{"compound": "Cs3RbNa2Bi2", "space_group": "P3m1", "method": "r²SCAN+rVV10", "electrons per atom (filled shells, Bi 6p)": 4.7, "band centre from the valence band top (filled shells, Bi 6p) [eV]": -0.41}
{"compound": "Ag₂Sn₂Bi", "space_group": "P4/mbm", "method": "r2SCAN meta-GGA", "electrons per atom (filled shells, Bi 6s)": 1.9, "band centre from the Fermi level (filled shells, Bi 6s) [eV]": -10.86, "electrons per atom (filled shells, Bi 6p)": 3.1, "band centre from the Fermi level (filled shells, Bi 6p) [eV]": -2.90}